First-principles data

| crystal | case | functional | remark | result |
|---|---|---|---|---|
| otherwise hydrogen-terminated Si(110) surface | reaction Si2H6(g) → Si2H5* + H* (dissociative adsorption) at two top atoms that surface each other across a trough (bare Si and bare Si), A = 1.25 nm² per surface cell | HSE06-D3(BJ)//r²SCAN+rVV10 | r2SCAN+rVV10 missed its lab check on barriers; a barrierless path may exist | activation energy from the adsorbed state 0.10 eV; saddle-point energy relative to the separated reactants -0.32 eV; reverse barrier 2.35 eV; overall activation energy, largest rise from any state to a later one 0.10 eV |
| methylated a-SiO2 slab modeling SiOCH, bearing 2.8 Si-CH3 groups and 1.4 OH groups per nm² | reaction C4H10O3P* + H2 → BuPO3H2 + H* at a full inhibitor layer of butylphosphonic acid (bound by BuPO3H2 + OH* → PC4H10O3* + H2O; 0.7 per nm²), A = 1.45 nm² per cell | optB88-vdW//r²SCAN+rVV10 | r2SCAN+rVV10 missed its lab check on layers' densities and losses; one patch of a glass that a learned potential made; the slab may have a lower form | activation barrier from the adsorbed state 1.80 eV; ETS − E(separated reactants) 1.66 eV; final-state energy with products adsorbed, relative to reactants at infinite separation 1.02 eV; net reaction energy with reactants and products at infinite separation 1.78 eV; ΔE_des (gaseous product) 0.76 eV |
| bare W(110) slab | reaction iPrOH → OiPr* + H* (by O-H scission; iPrOH = isopropanol), A = 1.13 nm² per cell | RPBE//r²SCAN+rVV10 | r2SCAN+rVV10 missed its lab check on barriers | activation barrier from the adsorbed state 0.50 eV; ETS − E(separated reactants) 0.23 eV |
| amorphous Al2O3 | reaction Al-O + H2O → Al-OH + H-O of one molecule with one Al-O bond, at one 1.78 Å bond picked as typical, with the attacked Al bonded to 5 O, and the leaving O to 3 Al at angles of 129° and 136° to the bond | r²SCAN on r²SCAN+rVV10 geometries | barely checked against measurements; a learned potential made the glass; other bonds change too; probably about 0.2 eV too low, to judge by coupled cluster on molecules; the search is unsure in glasses with a metal; includes the molecule's move from another atom, where it may react more easily; the attacked bond doesn't fully break; a higher saddle may lie on the way | reaction barrier measured from the molecule's most stable state beside the bond 1.48 eV |
| TiN (100), bare | reaction WOCl4 → WOCl3* + Cl*, A = 1.16 nm² per cell | rev-vdW-DF2//r²SCAN+rVV10 | r2SCAN+rVV10 missed its lab check on barriers | activation barrier from the adsorbed state 0.72 eV; ETS − E(separated reactants) -3.72 eV |
| bare Ru(0001) slab | reaction HfCp(OMe)3 → Hf(C5H5)(OMe)2* + OMe* (HfCp(OMe)3 = (cyclopentadienyl)trimethoxohafnium), A = 1.01 nm² per cell | optB88-vdW//r²SCAN+rVV10 | r2SCAN+rVV10 missed its lab check on barriers | activation barrier from the adsorbed state 0.54 eV; ETS − E(separated reactants) -1.93 eV |
| uncovered Mo(110) surface | reaction SiH2* → SiH* + H* (further dissociation; following SiH4 → SiH3* + H* and then SiH3* → SiH2* + H*; the grafted Si is bonded to four Mo of the surface), A = 1.12 nm² per surface cell | r²SCAN+rVV10 | not checked against measurements | barrier height 0.01 eV; reverse barrier 0.20 eV |
| Si0.5Ge0.5(100)(2×1) at 1 ML H coverage (one H on each dimer atom) | reaction SiH3Me → SiH2Me* + H* (opening one of the surface's Si-Ge bonds; SiH3Me = methylsilane), A = 1.22 nm² per cell | HSE06-D3(BJ)//r²SCAN+rVV10 | r2SCAN+rVV10 missed its lab check on barriers; one random arrangement of the alloy | activation barrier from the adsorbed state 2.03 eV; ETS − E(separated reactants) 1.65 eV |
| Ge(100)-(2×1) passivated with one Cl per dimer atom (two per dimer) | etch step Cl2(g) → Cl (held as an anion, near the surface but with no covalent bond to it) + Cl (on the site's own Ge and its neighbour Ge), with the surface's Ge-Ge parted (the first reaction of Cl2 near the Ge-Ge back bond of (*Ge)2(*GeCl)GeCl), surface area of 1.28 nm² per cell | HSE06-D3(BJ)//r²SCAN+rVV10 | r2SCAN+rVV10 missed its lab check on barriers; another bond may react more easily; the saddle covers only part of the step | activation energy from the adsorbed state 0.57 eV; transition-state energy vs. reactants at infinite separation 0.37 eV; reverse barrier 0.29 eV; overall energy barrier (largest energy rise from any state to any later state) 0.57 eV |
| bare amorphous HfO2 | etch step *HfBr2 + HBr(g) → *HfBr2-Br + H (on 1 O) (HBr splitting its H-Br bond; once the site has reacted with 2 HBr), 1.19 nm² cell | ωB97M-V//r²SCAN+rVV10 | not checked against measurements; a barrierless path may exist; a higher saddle may lie on the way; one patch of a glass that a learned potential made | ETS − E_intermediate 1.63 eV; transition-state energy vs. reactants at infinite separation -0.25 eV |
| amorphous Si3N4 with 4.3 F and 4.3 NH per nm² | reaction N-H* + Ru(tmm)(CO)3 → N-Ru(CO)3(tmm·H)* (Ru(tmm)(CO)3 = tricarbonyl(trimethylenemethane)ruthenium), 1.16 nm² cell | HSE06-D3(BJ)//r²SCAN+rVV10 | r2SCAN+rVV10 missed its lab check on barriers; its edge-sharing tetrahedra may be unusually reactive; one patch of a glass that a learned potential made; the saddle may be that of another motion; the slab has a lower form | activation barrier from the adsorbed state 1.52 eV; ETS − E(separated reactants) 0.75 eV |
| a-TiO2 (4.1 OH/nm²) | reaction O-H* + HfI4 → O-HfI3* + HI, A = 1.46 nm² per cell | ωB97M-V//r²SCAN+rVV10 | r2SCAN+rVV10 missed its lab check on barriers; one patch of a glass that a learned potential made | activation barrier from the adsorbed state 0.77 eV; ETS − E(separated reactants) -1.67 eV |
| clean Si0.25Ge0.75(001)-(2×1), coherently strained to the Si lattice constant (−3.0%) | reaction GeH4(g) → GeH3* + H* (dissociative adsorption) at the two atoms of one dimer (bare Si and bare Si), A = 2.36 nm² per surface cell | RPBE//r²SCAN+rVV10 | r2SCAN+rVV10 missed its lab check on barriers; one random arrangement of the alloy; other bonds change too; the saddle covers only part of the step | activation energy from the adsorbed state 0.39 eV; saddle-point energy relative to the separated reactants 0.56 eV |